Calculated properties

We ran LDA on a 5-layer stack of WSe2 in AbA BcB CbC BcB AbA stacking (sites lettered from the bottom, anions in capitals) (remark: not checked against measurements) and found that its lattice constant (fixed at the lone layer's) is 3.252 Å, its electrostatic potential step (vacuum above minus below) is 0.0 mV and its out-of-plane 2D polarization (positive upward) is 0.000 pC/m. We ran optB86b-vdW on a vdW stack of 6 MoS2 monolayers in AbA/BcB/CaC/AbA/BcB/CaC registry (sites lettered from the bottom, anions in capitals) (remark: not checked against measurements) and found that its lattice constant (fixed at the lone layer's) is 3.161 Å, its interlayer binding energy (per interface) is 25.24 meV/Å², its electrostatic potential step (vacuum above minus below) is -296.7 mV and its out-of-plane 2D polarization (positive upward) is -2.627 pC/m. When a 5-layer stack of WS2 in AbA CaC BcB CbC BcB stacking (sites lettered from the bottom, anions in capitals) is calculated with optB86b-vdW (remark: not checked against measurements), the lattice constant (fixed at the lone layer's) is 3.168 Å, the interlayer binding energy (per interface) is 25.25 meV/Å², the electrostatic potential step (vacuum above minus below) is 115.2 mV and the out-of-plane 2D polarization (positive upward) is 1.020 pC/m. We ran LDA on an 8-layer stack of BN in Ab Bc Ca Ab Bc Ca Ab Bc stacking (sites lettered from the bottom, anions in capitals) (remark: not checked against measurements) and found that its lattice constant (fixed at the lone layer's) is 2.489 Å, its electrostatic potential step (vacuum above minus below) is 1037.0 mV and its out-of-plane 2D polarization (positive upward) is 9.182 pC/m.